Simulation summary

[RPBE] NiSe (F-43m): mean density of states in a window of roughly ±0.2 eV centred on E_F = 0.976 states/eV per atom, mean Fermi velocity ⟨v_F⟩ = 5.427 10⁵ m/s
[DFT (LDA)] monoclinic Ti4CN3 (C2/m, #12): mean density of states in a window of roughly ±0.2 eV centred on E_F = 0.364 states/eV per atom
[DFT-PBEsol] orthorhombic ordered Zr0.5Ti0.5Si0.5Ge0.5 (Pmm2, #25), +3% strain applied along the [100] axis: mean density of states in a window of roughly ±0.2 eV centred on E_F = 0.546 states/eV per atom, mean Fermi velocity ⟨v_F⟩ = 3.682 10⁵ m/s, strain energy = 6.594 meV per atom, longitudinal stress in uniaxial tension (+) or compression (−) = 4.049 GPa
[DFT-PBE] Ni4FeRu3 (R-3m), at 2.5 GPa: mean density of states in a window of roughly ±0.2 eV centred on E_F = 1.448 states/eV per atom, near-E_F spin polarization = -13.79 %, maximum local spin moment = 2.477 Bohr magnetons
[DFT-PBEsol] orthorhombic Cu2NiSn (Amm2, #38), under biaxial strain of -1% in the (001) plane: mean density of states in a window of roughly ±0.2 eV centred on E_F = 0.438 states/eV per atom, strain energy = 1.866 meV per atom, avg. in-plane stress (+ = tension) = -2.173 GPa
[DFT-r2SCAN] WMoN2 (P3m1), -2.4% biaxial strain in the (0001) plane: mean density of states in a window of roughly ±0.2 eV centred on E_F = 0.315 states/eV per atom, strain energy = 30.96 meV per atom, avg. in-plane stress (+ = tension) = -21.14 GPa
[LDA+SOC] Na3Hg (Fm-3m): mean density of states in a window of roughly ±0.2 eV centred on E_F = 0.405 states/eV per atom, mean Fermi velocity ⟨v_F⟩ = 7.724 10⁵ m/s
[DFT (LDA)] monoclinic Ga3AlN2AsP (Cm, #8), under biaxial strain of +0.75% in the (010) plane: mean density of states in a window of roughly ±0.2 eV centred on E_F = 0.098 states/eV per atom, strain energy = 1.036 meV per atom, avg. in-plane stress (+ = tension) = 1.472 GPa
[vdW-DF-cx] orthorhombic Ti3MoSi4 (Pmmm, #47): mean density of states in a window of roughly ±0.2 eV centred on E_F = 0.600 states/eV per atom
[DFT-PBEsol] orthorhombic Mn2PtNi (Pmmm, #47), under biaxial strain of +1% in the (001) plane (remark: doubtful): mean density of states in a window of roughly ±0.2 eV centred on E_F = 1.322 states/eV per atom, mean Fermi velocity ⟨v_F⟩ = 2.156 10⁵ m/s
[DFT-PBEsol] rock-salt zirconium nitride (Fm-3m, #225): mean density of states in a window of roughly ±0.2 eV centred on E_F = 0.335 states/eV per atom, mean Fermi velocity ⟨v_F⟩ = 10.17 10⁵ m/s
[rev-vdW-DF2] Nb2SSeTe2 (P3m1), on the lattice of Re2SSeTe2: mean density of states in a window of roughly ±0.2 eV centred on E_F = 1.168 states/eV per atom
[revTPSS] NbReS3Se (P3m1): mean density of states in a window of roughly ±0.2 eV centred on E_F = 0.725 states/eV per atom
[revPBE] cubic Ti3AlB (Pm-3m, #221), uniaxially strained by -3.6% along [110], zero transverse strain: mean density of states in a window of roughly ±0.2 eV centred on E_F = 0.592 states/eV per atom
[rSCAN] trigonal NbZr2O6 (P-3m1, #164): mean density of states in a window of roughly ±0.2 eV centred on E_F = 0.663 states/eV per atom
[DFT-r2SCAN] hexagonal molybdenum mononitride (MoN) (P6_3/mmc, #194), +2.4% strain applied along the [0001] axis (remark: doubtful: the average over energy may be far from the value at the Fermi level itself, and can even change the other way): mean density of states in a window of roughly ±0.2 eV centred on E_F = 0.370 states/eV per atom
[DFT-PBEsol] CoNi3Ge4 (Pm), -3.6% biaxial strain in the (001) plane, other dimensions held: mean density of states in a window of roughly ±0.2 eV centred on E_F = 0.293 states/eV per atom, strain energy = 45.27 meV per atom, avg. in-plane stress (+ = tension) = -16.86 GPa
[DFT-PBE] trigonal PtCuAl2 (P-3m1, #164): mean density of states in a window of roughly ±0.2 eV centred on E_F = 0.394 states/eV per atom, mean Fermi velocity ⟨v_F⟩ = 8.656 10⁵ m/s
[DFT-PBEsol] orthorhombic ordered Sn2.5Ge0.5C2 (Imm2, #44) (remark: doubtful: the k-mesh, or the interpolation on it, may be too coarse): mean density of states in a window of roughly ±0.2 eV centred on E_F = 0.088 states/eV per atom
[DFT-PBEsol] trigonal Ba2TiVS6 (P-3m1, #164), under biaxial strain of -1% in the (0001) plane (remark: doubtful): mean density of states in a window of roughly ±0.2 eV centred on E_F = 0.350 states/eV per atom, near-E_F spin polarization = 50.80 %
[DFT (LDA)] trigonal Ga2NSb (P3m1, #156): mean density of states in a window of roughly ±0.2 eV centred on E_F = 0.349 states/eV per atom
[LDA (VWN)] rhombohedral Cu2AsBr (R3m, #160): mean density of states in a window of roughly ±0.2 eV centred on E_F = 0.342 states/eV per atom, mean Fermi velocity ⟨v_F⟩ = 5.155 10⁵ m/s
[PW91] rhombohedral Hf2Mo2C3 (R3m, #160): mean density of states in a window of roughly ±0.2 eV centred on E_F = 0.559 states/eV per atom
[DFT-PBE] trigonal Ta2CN (P3m1, #156), under biaxial strain of -2% in the (0001) plane: mean density of states in a window of roughly ±0.2 eV centred on E_F = 0.567 states/eV per atom, mean Fermi velocity ⟨v_F⟩ = 3.597 10⁵ m/s, strain energy = 9.389 meV per atom, avg. in-plane stress (+ = tension) = -5.693 GPa
[DFT-PBEsol] ZrMoN2 (P-6m2), +1.5% biaxial strain in the (0001) plane: mean density of states in a window of roughly ±0.2 eV centred on E_F = 0.284 states/eV per atom, mean Fermi velocity ⟨v_F⟩ = 2.253 10⁵ m/s, strain energy = 8.090 meV per atom, avg. in-plane stress (+ = tension) = 8.397 GPa
[DFT-PBE] monoclinic Ag2Cu3InSn2 (Pm, #6): mean density of states in a window of roughly ±0.2 eV centred on E_F = 0.308 states/eV per atom
[DFT (LDA)] rhombohedral NiMn (R-3m, #166): mean density of states in a window of roughly ±0.2 eV centred on E_F = 1.617 states/eV per atom, mean Fermi velocity ⟨v_F⟩ = 2.878 10⁵ m/s
[PW91] tetragonal PbCuTe2 (P4/mmm, #123): mean density of states in a window of roughly ±0.2 eV centred on E_F = 0.661 states/eV per atom
[revPBE] orthorhombic BiVSe4 (Cmmm, #65): mean density of states in a window of roughly ±0.2 eV centred on E_F = 0.755 states/eV per atom, near-E_F spin polarization = 39.63 %, maximum local spin moment = 1.226 Bohr magnetons
[DFT-PBEsol] monoclinic SnPbSi (Cm, #8), fixed SnGeSi cell (remark: doubtful): mean density of states in a window of roughly ±0.2 eV centred on E_F = 0.066 states/eV per atom
[DFT-PBEsol] hexagonal Au6CSi2 (P-62m, #189), P = 12 GPa: mean density of states in a window of roughly ±0.2 eV centred on E_F = 0.406 states/eV per atom
[DFT-PBEsol] cubic Au8S (F-43m, #216): mean density of states in a window of roughly ±0.2 eV centred on E_F = 0.139 states/eV per atom